Simulation summary

1. α-AgGaO2 (space group R-3m): LDA (remark: doubtful) mh* (harmonic average over directions) 0.605 m₀
2. zircon-type YbAsO₄, +3% uniaxial deformation along [001]: PBEsol (remark: 4f levels left out) elastic strain energy 9.037 meV/atom, longitudinal stress in uniaxial tension (+) or compression (−) 7.563 GPa
3. rhombohedral Sc₂FeCo₃ (space group R3̄m, no. 166), (0001) in-plane biaxial strain of -0.8%: r2SCAN total magnetic moment per atom 0.8 Bohr magnetons per atom
4. orthorhombic Au₂GaPb₂ (space group Cmc2₁, no. 36), -2.25% uniaxial deformation along [100], cell otherwise fixed: r2SCAN ⟨dNN⟩ 2.692 Å, d_min(Ga–first shell) 2.567 Å, largest Ga–ligand distance in the first coordination shell 3.400 Å